{"formula": "SiH on Co/Si-terminated CoSi(100) with 12.8 preadsorbed Si atoms per nm²", "case": "1.17 nm² of surface per periodic cell", "xc": "r²SCAN+rVV10//rev-vdW-DF2", "remark": "the same calculation in rev-vdW-DF2 missed its lab check on clean surfaces; the surface itself rearranges; the layer rearranges into a higher form than its reference, and a lower one may exist; the slab's lower magnetic state isn't used", "energy of formation from SiH₄(g) and H₂(g) [eV]": 0.30, "change in adsorption energy relative to the clean surface (positive = weaker binding) [eV]": 0.80}